Calculated properties

| crystal | space group | method | E_form [eV atom⁻¹] |
|---|---|---|---|
| La3BC2F2 | No. 62 | r2SCAN meta-GGA | -1.84 |
| Ag5Zn5Ga2 | C2/m | r2SCAN meta-GGA | 0.01 |
| NaYbAsS4 | Ama2 | r2SCAN meta-GGA | -1.08 |
| ScAu2Zn3 | No. 191 | r2SCAN meta-GGA | -0.44 |
| Mg2Ni3Sn2 | No. 160 | r2SCAN meta-GGA | -0.28 |
| Cs2Mg5Pb3 | No. 139 | r2SCAN meta-GGA | -0.24 |
| RaCuFeF7 | C2 | r2SCAN+U | -2.90 |
| Ta4V2C3As3 | No. 15 | r2SCAN meta-GGA | -0.65 |
| Fe3Ni3Si2 | No. 47 | r2SCAN meta-GGA | -0.29 |
| Ta2WCr | No. 225 | r2SCAN meta-GGA | 0.03 |
| C5H10N2O7P2 | P-1 | r2SCAN+rVV10 | -0.85 |
| Cs5RbAu2O | I4mm | r2SCAN meta-GGA | -0.50 |